DFT results

formula	space group	case	functional	max. atomic spin moment m_s [Bohr magnetons]
V2SnO6	P-31m	(11-20) surface, 7.3 Å film	PBEsol	0.000